Calculated properties

Sr2Pd4AgSb3 in P-4m2; r2SCAN meta-GGA; heat of formation: -0.77 eV per atom
ZnLa5Ge2 in I4/mcm, no. 140; r2SCAN meta-GGA; heat of formation: -0.59 eV per atom
Ti10Si7 in P-31m, no. 162; r2SCAN meta-GGA; heat of formation: -0.78 eV per atom
MgPbSi2O6 in C2/c, no. 15; r2SCAN meta-GGA; heat of formation: -2.71 eV per atom
AmCuCs2Cl6 in Fm-3m, no. 225; r2SCAN+rVV10; heat of formation: -2.06 eV per atom
La2NH3 in C2/m, no. 12; r2SCAN meta-GGA; heat of formation: -1.00 eV per atom
FeLiRb2Cl6 in Fm-3m, no. 225; r2SCAN+U; heat of formation: -1.78 eV per atom
Ca4CoSn8 in Pmm2; r2SCAN meta-GGA; heat of formation: -0.40 eV per atom
Ca4NF5 in Immm, no. 71; r2SCAN meta-GGA; heat of formation: -3.41 eV per atom
PtNpSb in F-43m, no. 216; r2SCAN meta-GGA; heat of formation: -1.08 eV per atom
MnAg3Cl8 in C2/m, no. 12; r2SCAN+U+rVV10; heat of formation: -0.77 eV per atom
C14H12Ag2N8S2 in Aea2, no. 41; r2SCAN+rVV10; heat of formation: 0.10 eV per atom
ScCu2Te3 in C2/m, no. 12; r2SCAN+rVV10; heat of formation: -0.64 eV per atom
Ni4BP in C2/c; r2SCAN meta-GGA; heat of formation: -0.35 eV per atom
AgPt5Sc6 in Immm, no. 71; r2SCAN meta-GGA; heat of formation: -1.15 eV per atom
MnCoNaCl6 in C2/c, no. 15; r2SCAN+U; heat of formation: -1.36 eV per atom